formula, space group, functional, lattice thermal conductivity along a at 300 K by the Boltzmann equation in r2SCAN [W/(m K)], lattice thermal conductivity along b at 300 K by the Boltzmann equation in r2SCAN [W/(m K)], lattice thermal conductivity along c at 300 K by the Boltzmann equation in r2SCAN [W/(m K)], free path beyond which half of the heat is carried at 300 K by the Boltzmann equation in r2SCAN [nm], mean lattice thermal conductivity with one isotope of each element at 300 K by the Boltzmann equation in r2SCAN [W/(m K)], share of the heat-carrying phonons' scattering that is by four-phonon collisions at 300 K by the Boltzmann equation in r2SCAN [%]
OSc2Se2, "C2/m, monoclinic", r²SCAN, 5.92, 10.72, 4.25, 34.8, 7.25, 7.8